Calculated properties

SrCaFeGeO6 in P4_2/mmc by PBEsol → ρ 5.397 g/cc, mean NN distance 2.043 Å, lattice parameter a 5.356 Å, c-axis lattice parameter 7.555 Å
Ru5Co3PtNi in P4mm by PBEsol → ρ 12.65 g/cc, mean NN distance 2.541 Å, lattice parameter a 2.597 Å, c-axis lattice parameter 18.20 Å, avg. 1NN shell distance (Ru site) 2.648 Å
CaZn5Se2Te4 in P3m1 by HSE06 → ρ 4.944 g/cc, mean NN distance 2.605 Å, lattice parameter a 4.291 Å, c-axis lattice parameter 21.81 Å, average distance from the Ca site to its 4 nearest neighbors 2.976 Å
pyrite-type PbO2 in Pa-3, +3% uniaxial strain along [001] by r²SCAN → ρ 10.12 g/cc, mean NN distance 2.181 Å, shortest O–X distance (X in the first shell) 2.181 Å, maximum first-shell bond length around oxygen 2.232 Å, mean transverse normal strain -0.996 % [experiment: unstrained PbO2 (plattnerite (rutile type), P42/mnm): density = 9.42 g/cm³]